crystal, case, method, remark, indium-115 quadrupolar coupling C_Q [MHz], quadrupole asymmetry parameter η
"a-InGaZnO4 (low density, 5.53 g/cc)", "In atom (bonded to 4 O; to 5 O without the defect; 2.54 Å from the defect) at an O vacancy holding one H (charge +1; as H on metal; the missing O was bonded to 4 In; nearest metals In at 2.2 Å, In at 2.3 Å, In at 2.5 Å, In at 2.5 Å and Ga at 3.5 Å)", r2SCAN, "such values missed their lab check, which had only other elements; a learned potential made the glass", 289, 0.11